{"compound": "amorphous InGaZnO₄ with a surface OH density of 6.9 nm⁻²", "system": "band of the W-O stretch of O bonded to Ga and W (mixed with the Ga-O stretch of O bonded to Ga and W; one mode per cell) at the reacting site after the step O-WF5* + H2O → O-WF4(OH)* + HF (earlier: WF6 binds at O-H and loses F as HF), 1.2 nm² supercell", "method": "r²SCAN+rVV10", "remark": "not checked against measurements; one small patch, and a learned potential made the glass; the product may have lower forms", "IR intensity per cell from the dynamic dipole normal to the surface [km/mol]": 30}
{"compound": "TiO₂ in the anatase structure with 1 Ti vacancy accompanying 4 Ti-site Sb per 16 formula units", "system": "most stable configuration found, fully relaxed cell, P1 symmetry, ideal anatase axes with a ≤ b", "method": "PBEsol", "remark": "the same calculation in r2SCAN+rVV10 missed its lab check", "frequency of the soft mode polarized along a [cm⁻¹]": 144, "frequency of the b-polarised soft phonon [cm⁻¹]": 89, "soft TO mode frequency for E ∥ c [cm⁻¹]": 322, "soft-mode share of the a-axis lattice permittivity": 0.16, "relative weight of the soft mode in the phonon part of the permittivity (E ∥ b)": 0.13, "fractional soft-mode contribution to ε_ion along c": 0.11}
{"compound": "adsorbate-free Ge(100) with buckled Ge-Ge dimers in a p(2×2) arrangement", "system": "N atom (in C6H18N3Zr; bonded to 2 C and Zr, and to Ge of the surface) of the adsorbed product of the step Zr(NMe2)4 → Zr(NMe2)3* + NMe2*, adsorbed at a surface density of 0.78 × 10¹⁴ per cm²", "method": "r²SCAN on r²SCAN+rVV10 geometries", "remark": "the product may have lower forms", "Q_Bader of N (ground state) [e]": -1.32, "Bader charge on N in the core-hole state, including the charge of the hole [e]": -1.24, "Bader electron gain ΔN of the adsorbate in response to core ionization (overestimates the transferred charge)": 0.35}
{"compound": "S at the bcc W Σ5 (210)[001] symmetric tilt GB", "system": "one solute per 0.90 nm² of boundary area", "method": "r2SCAN", "remark": "not checked against measurements", "energy change on moving the solute from a substitutional site in bulk W to its most stable site on either fracture surface [eV]": -6.27}
{"compound": "interstitial H in amorphous In-Si-Zn-O with an In:Si:Zn atomic ratio of 3:1:2", "system": "realization no. 1 of the 145-atom cell", "method": "HSE06", "remark": "a learned potential made the glass; the activation energy is too high, to judge by measurements on In-Ga-Zn oxides", "percolation threshold energy for long-range hopping above the most stable site, charge state +1 [eV]": 1.28}
{"compound": "gaseous MnCp(CO)2(NH3)", "system": "name: amminedicarbonyl(cyclopentadienyl)manganese", "method": "binary-encounter-Bethe (BEB) theory on Hartree-Fock orbitals with an ωB97M-V threshold", "remark": "not checked against measurements", "electron collisional ionisation rate coefficient in a Maxwellian plasma with kT_e = 2 eV [m³/s]": 1.1e-15, "electron collisional ionisation rate coefficient in a Maxwellian plasma with kT_e = 3 eV [m³/s]": 5.9e-15, "electron collisional ionisation rate coefficient in a Maxwellian plasma with kT_e = 5 eV [m³/s]": 3e-14, "electron collisional ionisation rate coefficient in a Maxwellian plasma with kT_e = 10 eV [m³/s]": 1.5e-13}
{"compound": "the gas-phase ion-pair formation e⁻ + BMe3(thf) → BMe2(thf)⁺ + CH3⁻ + e⁻", "system": "thf: tetrahydrofuran", "method": "B2GP-PLYP-D3(BJ)//ωB97X-D3(BJ)", "remark": "not checked against measurements", "thermochemical threshold Eth(0 K) [eV]": 7.96}
{"compound": "gas-phase protolysis Mo((CH3)3CN)2Cl2 + HCOOH → Mo((CH3)3CN)2(HCOO)Cl + HCl", "method": "PBE0-D3(BJ)//ωB97X-D3(BJ)", "remark": "the same calculation in ωB97M-V missed its lab check on transition metals' reaction enthalpies", "enthalpy change from reactants to products at 298 K [kJ mol⁻¹]": 29.1}
{"compound": "amorphous Si₄₄O₆₆ (SiOₓ, x = 1.5)", "system": "reaction Si-O + HCl → Si-Cl + H-O of one molecule with one Si-O bond, attack at the Si of one SiO4 unit, 1.63 Å bond picked for low final-state energy, leaving O shared by 2 Si with a bridging angle of 153°", "method": "rev-vdW-DF2 on r²SCAN+rVV10 geometries", "remark": "barely checked against measurements; the glass is a bond-switching model; probably about 0.2 eV too low, to judge by coupled cluster on molecules", "ΔE‡ (relative to the separated gas molecule and glass) [eV]": 1.13, "reaction barrier measured from the molecule's most stable state beside the bond [eV]": 1.15}
{"compound": "initially bare rutile GeO2(110), after adsorbing 2.8 HF per nm²", "system": "removal of one surface atom as H2O(g), 1.07 nm² cell", "method": "HSE06//r²SCAN+rVV10", "remark": "not checked against measurements; an upper bound; sensitive to the slab's thickness", "lowest removal energy found among the sites, with any ligands supplied by the surface [eV]": 3.06}
{"compound": "zircon-type hafnium silicate", "system": "complex formed by titanium incorporated on the hafnium sublattice and a silicon-site vacancy, charge -3, spin 1/2, about Cs symmetry, nucleus: Hf with 8 O at 2.05 to 2.27 Å, 2.05 Å from the atom with the most spin", "method": "r²SCAN on HSE06 geometries", "remark": "the isotropic part lacks core polarization", "isotropic hyperfine coupling constant of ¹⁷⁷Hf [MHz]": -9.43, "¹⁷⁷Hf anisotropic hyperfine parameter b (A∥ = a + 2b) [MHz]": 2.48}
{"compound": "aqueous cleavage of the Si-Sb bond of SiF3-SbH2 (a cluster model of antimony-doped silicon) by water", "system": "in neat water with 3 additional explicit waters, associative route", "method": "ωB97M-V/C-PCM//B3LYP-D4", "remark": "this method missed its lab check; the change with temperature is unreliable", "log10 of the pseudo-first-order Eyring rate constant per bond in s⁻¹ at 80 °C in pure water": 3.3, "log10 of the pseudo-first-order Eyring rate constant per bond in s⁻¹ at 160 °C in pure water": 3.6}
{"compound": "a shorted capacitor of wurtzite Al0.67Sc0.33N (0001) between Mo(110) electrodes", "system": "8 cation planes thick, ordered alloy with zigzag chains of the rarer cation, bcc Mo strained to fit the film, abrupt single-domain model, with 1/3 H added for each outermost cation at its top interface, polarized away from the top interface, planes counted from the interface that the polarization points away from", "method": "r²SCAN+rVV10", "remark": "not checked against measurements", "local density of states at the Fermi energy in cation plane 7 [per eV per cation]": 0.011, "local density of states at the Fermi energy in cation plane 8 [per eV per cation]": 0.053}
{"compound": "amorphous multicomponent oxide with In, Ga and Zn cations in a mole ratio of 1:1:4", "system": "O atom (neighbours Ga at 1.91 Å (which has 4 O), Zn at 2.03 Å (4 O), Zn at 2.10 Å (4 O), Zn at 2.11 Å (4 O); 4.36 Å from the defect) at an O vacancy holding one H (charge 0; as H on metal; the missing O was bonded to 1 In and 2 Zn; nearest metals Zn at 1.6 Å, In at 2.1 Å, In at 2.5 Å, Ga at 3.0 Å and Zn at 3.0 Å)", "method": "r2SCAN", "remark": "a learned potential made the glass; this form is never the stable one in HSE06", "s-orbital spin population in the atom's PAW sphere [electrons]": 0.005, "p spin population ρp inside the atom's PAW sphere [electrons]": 0.038}
{"compound": "amorphous In-Ga-Zn oxide (In:Ga:Zn = 3:2:1)", "system": "O atom (neighbours Zn at 1.97 Å (which has 4 O), Ga at 2.03 Å (5 O), In at 2.06 Å (4 O), In at 2.30 Å (6 O); 2.88 Å from the defect) at an O vacancy with one H 2.3 Å away (charge -1; as H on metal; the missing O was bonded to 2 In and 2 Ga; the metals nearest to the vacant site are In at 1.8 Å, Ga at 2.2 Å, In at 2.4 Å, Ga at 2.4 Å and In at 2.8 Å)", "method": "LAK on r²SCAN geometries", "remark": "such values missed their lab check; a learned potential made the glass; metals trap two of the electrons, and in HSE06 such forms are almost never as stable as charge +1", "¹⁷O quadrupole coupling constant (C_Q) [MHz]": -2.83, "quadrupole asymmetry parameter η": 0.71}
{"compound": "hydroxylated rutile SnO2(110), with 4.7 terminal OH and 4.7 bridging OH per nm²", "system": "ordered monolayer of the aminosilane C22H49NSi (O-H* + R-SiMe2(NMe2) → O-SiMe2R* + HNMe2, R = octadecyl), packing density 3.11 molecules/nm², 2 per supercell", "method": "BEEF-vdW on rev-vdW-DF2 geometries", "remark": "this kind of calculation missed its lab check; sensitive to the slab's thickness; such changes were mostly too negative", "ΔΦ (vacuum level shift, no band bending) [eV]": -0.45}